formula & symmetry & system & functional & remark & result \\
\hline
Sn4SSeTe2 & Pm & on the lattice of Cd4SSeTe2 & rev-vdW-DF2 & doubtful & average DOS within approximately ±0.2 eV of the Fermi level 0.103 states/eV per atom \\
Ge1 Ni2 Si3 Ti2 & Pm & +3% biaxial strain parallel to (001), zero out-of-plane strain & PBEsol & - & average DOS within approximately ±0.2 eV of the Fermi level 0.671 states/eV per atom \\
tetragonal BaNi2As2 & - & - & PBE & - & average DOS within approximately ±0.2 eV of the Fermi level 0.784 states/eV per atom \\
O4 Ti1 V1 & I-4m2 & ε_biax = -2% in the (110) plane & PBE & - & average DOS within approximately ±0.2 eV of the Fermi level 0.527 states/eV per atom; spin polarization around the Fermi energy 93.07 %; maximum local spin moment 0.958 μB; energy relative to the unstrained structure 6.038 meV per atom; ⟨σ∥⟩ (tension positive) -4.159 GPa \\
ZnSnN2 & P-6m2 & - & LDA & - & average DOS within approximately ±0.2 eV of the Fermi level 0.224 states/eV per atom \\
Cr1 O4 Pb1 & Cmmm & - & PBEsol & - & average DOS within approximately ±0.2 eV of the Fermi level 0.417 states/eV per atom; spin polarization around the Fermi energy 96.46 %; maximum local spin moment 1.991 μB \\
δ′-dititanium nitride & - & ε_biax = +0.75% in the (001) plane & PBEsol & - & average DOS within approximately ±0.2 eV of the Fermi level 0.433 states/eV per atom; energy relative to the unstrained structure 1.994 meV per atom; ⟨σ∥⟩ (tension positive) 3.499 GPa \\
TaSSe & P63mc & - & rev-vdW-DF2 & - & average DOS within approximately ±0.2 eV of the Fermi level 0.805 states/eV per atom \\